Calculated properties

V5Ru2 [C2/m], (100) surface, 9.3 Å film | GGA-PBEsol | surface formation energy 3.43 J/m2
tetragonal manganese selenide [P4/nmm], Bi at the Mn position, site fraction 1/16 | r²SCAN+rVV10 (remark: doubtful: it includes the strain energy of another functional's geometry) | ΔE_sub 3.31 eV
orthorhombic Fe2UB6 [Immm] | r²SCAN | DOS near EF (about ±0.4 eV) 0.531 states/eV per atom | spin polarization P close to the Fermi level 32.41 % | max. atomic spin moment ms 1.747 μ_B
Nb3B2 [P4/mbm], Lu substituting for Nb (6-fold site), 16.7% Lu | r²SCAN | DOS near EF (about ±0.4 eV) 0.469 states/eV per atom
corundum-type titanium(III) oxide [R-3c], F at the O position, with 16.7% fluorine | r²SCAN | DOS near EF (about ±0.4 eV) 0.347 states/eV per atom
tetragonal Al3Ni9C [P4/mmm], Pb at the Al position (site 1 of 2), with 8.33% lead | GGA-PBEsol (remark: doubtful: the average over energy may be far from the value at the Fermi level itself, and can even change the other way) | DOS near EF (about ±0.4 eV) 0.608 states/eV per atom
CsHf2Br9 [P2/c], Se substituting for Br (site 2 of 5), 1 in 36 | vdW-DF-cx | net spin magnetization integrated over the cell 1 μ_B | max. atomic spin moment ms 0.817 μ_B
orthorhombic Sn2IrRhBa [F222] | SG4 | DOS near EF (about ±0.4 eV) 0.506 states/eV per atom
tetragonal Ga4Zn3AuY2 [P-4m2], neutral C at an interstitial site, 30-atom host supercell, chemical potentials taken from the elemental phases | GGA-PBEsol | formation energy 2.53 eV
rhombohedral Zn2MgSr(11-20) [R-3m], 9.2 Å thick | TASK | workfunction 3.20 eV
tetragonal PtNi3Si4Ge4 [I4/mmm] | GGA-PBEsol | longitudinal sound velocity vl (polycrystalline) 5.149 km s⁻¹ | transverse wave speed cT in a polycrystalline solid 2.292 km s⁻¹ | Debye temperature ΘD from the average sound velocity 313.3 K
orthorhombic HgNaPO4 [Cmcm], As at the O position (site 2 of 2), site fraction 1/16 | r²SCAN | net spin magnetization integrated over the cell 1 μ_B | max. atomic spin moment ms 0.401 μ_B
trigonal Mo3TiN4 [P3m1], C at the N position (site 1 of 8), with 12.5% carbon | r²SCAN+D3(BJ) | DOS near EF (about ±0.4 eV) 0.383 states/eV per atom
rhombohedral chromium disulfide [R3m], two-dimensional structure, 1 monolayer | rVV10 | ionization potential 6.02 eV
orthorhombic SnHf2 [Cmcm] | optB88-vdW | DOS near EF (about ±0.4 eV) 0.643 states/eV per atom
orthorhombic NbTaV2O8(010) [Immm], 9.8 Å thick | r²SCAN | DOS near EF (about ±0.2 eV) 0.294 states/eV per atom | spin polarization P close to the Fermi level 98.80 % | max. atomic spin moment ms 1.976 μ_B